Computed values

Q: What does r²SCAN+rVV10 give for HNMe2 adsorbed on amorphous Al2O3 with 7.2 F per nm² (associative (non-dissociative) adsorption at 0.90 nm⁻²) (remark: one small patch, and a learned potential made the glass; the surface is metastable, as it has a lower form)?
A: The d_min(N_ads-Al_surf) is 2.01 angstrom, the largest adsorption-induced change in C-N bond length is 0.037 angstrom and the largest adsorption-induced change in C-H bond length is -0.011 angstrom.

Task: estimate the rev-vdW-DF2 result for CH3CHNCH3 adsorbed on Al/Ni-terminated NiAl(110).
Answer: d_min(N–Al), adsorbate N to surface Al 2.07 angstrom, intra-adsorbate C–C bond length 1.49 angstrom and longest C-N bond length in the adsorbate 1.46 angstrom